We ran HSE on Ga on Cu's site in chalcopyrite CuGaS2 (I-42d) (remark: further charges may be stable) and found that its transition level above valence band (+2/0) is 1.45 eV and its transition level below conduction band (+2/0) is 0.69 eV.